Calculated properties

Formula, Space group, System, Method, Remark, Defect formation energy [eV]
Hg₂Zn₅Te₇, R3m, "neutral Te vacancy (V_Te) (site 1 of 7), 42-atom cell, from the pure elements", PET-MAD-S 1.6 (machine-learned potential), -, 2.08
NiCu₂Si, I4̄m2, "neutral Cu antisite on the Ni site (Cu_Ni), 32-atom cell, from the pure elements", HSE06, doubtful: it includes the strain energy of another functional's geometry, 0.55
HfRh2Zn, Fm-3m, "neutral Rh-on-Hf antisite, 32-atom cell, from the pure elements", r2SCAN, -, 3.15
PbCdBr₂I₂, C2/m, "neutral Pb vacancy (V_Pb), 36-atom cell, from the pure elements", r2SCAN+D3(BJ), -, 4.26